Simulation summary

1. Mg$_{4}$In$_{2}$Ga$_{3}$ in C2/m: r2SCAN In 5s electron count per atom (filled states) 1.4, centroid of the occupied In 5s PDOS (E$_{F}$ = 0) -5.39 eV, In 5p electron count per atom (filled states) 2.6, centroid of the occupied In 5p PDOS (E$_{F}$ = 0) -3.30 eV, Ga 4s electron count per atom (filled states) 1.5, centroid of the occupied Ga 4s PDOS (E$_{F}$ = 0) -5.74 eV